Computed values

Calculations on Er on Si's site in diamond cubic Si (Fd-3m) with r2SCAN yield a distance from the Er atom to its nearest neighbour, Si (charge +1) of 2.67 Å, a displacement of the Er atom from the lattice site (charge +1) of 1.04 Å, a distance from the Er atom to its nearest neighbour, Si (charge 0) of 2.68 Å, a displacement of the Er atom from the lattice site (charge 0) of 0.97 Å, a distance from the Er atom to its nearest neighbour, Si (charge -1) of 2.70 Å and a displacement of the Er atom from the lattice site (charge -1) of 0.98 Å.